Within PET-OMAD-S (machine-learned potential), CdHgAs$_{2}$P$_{2}$ (C2, No. 5) (1/1 superlattice) is found to have a compression modulus of 43 GPa.
Within HSE06, YLuNb2O8 (P-1) (2 + 2 superlattice) is found to have a density of 6.625 g cm⁻³, a mean nearest-neighbor separation of 1.940 Å, a lattice constant a of 6.487 Å, a length of lattice vector b of 6.487 Å, a unit-cell edge length c of 7.575 Å and a mean bond length at the Y site for 8-fold coordination of 2.352 Å.